phenacite-type Ge3N4 ((0001) plane strained biaxially by -1%) was studied in r2SCAN+D3(BJ), where its me* equals 0.27 m0.
SrCaTi2O6 (No. 63) ((001) plane strained biaxially by -1%) was studied in PW91 (remark: doubtful), where its me* equals 0.68 m0.
HfZrSi2O8 (No. 119) was studied in r2SCAN, where its me* equals 2.17 m0.
ordered Ge0.2Si0.8 (No. 160) (uniaxial [0001] strain of +3%, laterally clamped) was studied in GFN1-xTB (tight binding), where its me* equals 0.36 m0.
Within PBE+D3(BJ), Al4TeSe2S (No. 156) (in the Ga4TeSe2S lattice) is found to have a me* of 0.42 m0.
TiO2 (No. 141) (in the HfO2 lattice) was studied in PBE, where its me* equals 0.79 m0. Experimentally, unstrained TiO2 (anatase, I41/amd) has an electron mass of 1 m_e (approximate).
Within PBEsol, ZrSiC2 (No. 186) ((10-10)-plane biaxial strain: -3%, cell clamped out of plane) (remark: doubtful: the k-points may have missed a band edge, or a crossing of bands) is found to have a me* of 0.20 m0.
Within PBEsol, HfSnGe4Si2O16 (No. 12) is found to have a me* of 0.31 m0.
ScGaSi2O7 (No. 5) was studied in PBE, where its me* equals 0.62 m0.
HfSiO4 (No. 69) (-1.6% [010] uniaxial strain) was studied in PBEsol, where its me* equals 0.77 m0.
GeSi5C6 (No. 156) (in the SnSi5C6 lattice) was studied in GLLB-SC, where its me* equals 0.50 m0.
Ga4Al2P5As (No. 8) ((001) plane strained biaxially by +1%) was studied in RPBE, where its me* equals 0.13 m0.